DFT results

We ran r2SCAN+D3(BJ)-ATM on V$_5$W$_4$Ru(101) surface (P4/mmm) (d$_{slab}$ = 8.9 Å) and found that its electron work function is 3.84 eV.